Formula; Symmetry; System; Functional; Result
bixbyite In2O3; Ia-3; C on O's site next to N on O's site, charge +3, atom: In with 3 O at 2.16 to 2.34 Å and 1 N at 2.24 Å, 1.6 Å from the defect; DFT (r2SCAN); "ground-state q_Bader(In) 1.14 e; Bader charge difference Δq of In (defective minus pristine crystal) -0.79 e"
CuAu-I ordered In0.5Ga0.5As; P-4m2; V_In–V_As center, In and Ga in alternate (001) planes (the real alloy is mostly random), charge 0, atom: In with 3 As at 2.57 to 2.60 Å, 3.1 Å from the defect; DFT (r2SCAN); "ground-state q_Bader(In) 0.67 e; Bader charge difference Δq of In (defective minus pristine crystal) -0.04 e"
bare InP(110); -; "surface In atom (bonded to 3 P; 0.7 Å below the surface's top heavy atom; one of 6 alike)"; r2SCAN on r2SCAN+rVV10 geometries; "ground-state partial charge on In from Bader analysis 0.84 e; Bader charge of In with the core hole (hole charge included) 0.95 e"